First-principles data

rev-vdW-DF2 run on hydroxylated α-cristobalite SiO2(101) (single silanols, 4.9 OH/nm²), band of the bend of OH bonded to Si (mixed with the bend of CH bonded to two C and Hf; Si-O stretch of OH bonded to Si; the lower in wavenumber of 2 such; one mode per cell) at the reacting site before the step O-Hf(C5H5)2Cl* + H2O → O-Hf(C5H5)2(OH)* + HCl (earlier: HfCp2Cl2 binds at O-H and loses Cl as HCl), 1.6 nm² cell (remark: such values missed their lab check in r2SCAN+rVV10) finished: harmonic vibrational wavenumber ν̃ = 864 cm^-1